First-principles data

hydroxylated monoclinic HfO$_{2}$ (-111) facet with 2.3 terminal OH and 2.3 μ-OH groups per nm², C atom (in C9H17HfN2; bonded to H, 2 C and Hf; one of 5 alike) of the adsorbed product of the step O-H* + HfCp(NMe2)3 → O-Hf(C5H5)(NMe2)2* + HNMe2, adsorbed at an areal density of 0.76/nm²
functional: r2SCAN+rVV10
remark: the product may have lower forms
C-H bond distance: 1.08 Å
shortest C-C bond distance: 1.40 Å
longest C-C bond distance: 1.42 Å
C-Hf bond distance: 2.59 Å
Δz above the uppermost heavy atom of the adsorbate-free surface: 2.9 Å

amorphous SiO2 with 4.1 OH per nm², reaction [C2H3O2]* + Hf(OtBu)4 → OtBu* + [C2H3O2]Hf(OtBu)3 (Hf(OtBu)4 = tetrakis(tert-butoxo)hafnium) at a full inhibitor layer of acetic acid (bound by AcOH + OH* → C2H3O2* + H2O; 3.4 per nm²), 1.45 nm² cell, gas at 10 Pa
functional: transition-state theory on r2SCAN+rVV10
remark: not checked against measurements; an unconfirmed saddle; one patch of a glass that a learned potential made; the slab has a lower form; with estimated vibrations
log10 of the forward prefactor in s⁻¹ at 250 °C, with the adsorbed state as the initial state: 13.1
decadic logarithm of the rate coefficient in s⁻¹ for reaction out of the adsorbed state at 250 °C: 1.8

amorphous InGaZnO4 (cooled at 270 K/ps), O atom (bonded to 1 In, 2 Ga and 1 Zn; 3.71 Å from the defect) at an O vacancy holding two H (charge 0; as two H on metals; the missing O was bonded to 3 Zn; nearest metals Zn at 1.6 Å, Zn at 2.1 Å, Zn at 2.3 Å, Zn at 3.1 Å and In at 3.7 Å)
functional: r2SCAN
remark: not checked against measurements; a learned potential made the glass; with the core hole its sign may differ
O 1s BE shift (initial state only) vs. mean O BE of the defect-free film: 0.17 eV
initial-state oxygen 1s core-electron binding energy minus that of the same atom without the defect: 0.04 eV

W(CO)$_{2}$⁺ + NO + 2e⁻ channel in electron ionization of gas-phase W(CO)$_{2}$(NO)
functional: PBE0-D3(BJ)//ωB97X-D3(BJ)
remark: not checked against measurements; a ground state's spin is unsure
0 K thermochemical limit for the reaction: 10.72 eV